Formula & Space group & Functional & Result \\
\hline
AuIn$_3$Ag$_{12}$ & Fmm2, No. 42 & DFT (r2SCAN) & average bond length from Au to its 12 closest atoms 2.928 angstrom \\
AuAgPd$_{16}$ & C2/m, No. 12 & DFT (r2SCAN) & average bond length from Au to its 12 closest atoms 2.792 angstrom; average bond length from Ag to its 12 closest atoms 2.789 angstrom \\
Au$_2$Ag$_2$Pd$_4$Pt & Immm, No. 71 & DFT (r2SCAN) & average bond length from Au to its 12 closest atoms 2.838 angstrom \\
Zn$_6$Au$_2$Ir & C2/m, No. 12 & DFT (r2SCAN) & average bond length from Au to its 12 closest atoms 2.791 angstrom \\